HSE06 run on α-P4S4 [C2/c] finished: calculated minimum direct band gap = 2.94 eV, calculated band gap with SOC = 2.89 eV
r2SCAN run on Ag4CuTe3Se8 [C2/m] finished: minimum Cu–Se interatomic distance = 2.45 angstrom, minimum Ag–Se interatomic distance = 2.55 angstrom, minimum Te–Se interatomic distance = 2.79 angstrom
r2SCAN run on KNaSb2O4 [C2] finished: calculated minimum direct band gap = 2.43 eV, calculated band gap with SOC = 2.37 eV
r2SCAN run on Zr5NbZn4 [P4/mmm] finished: Vzz(Nb) = 6.63 ×10²¹ V/m², electric field gradient asymmetry η at the niobium nucleus = 0.00, magnitude of the Nb quadrupole coupling constant = 51.3 MHz, highest zero-field quadrupole resonance frequency of the Nb nuclei = 8.55 MHz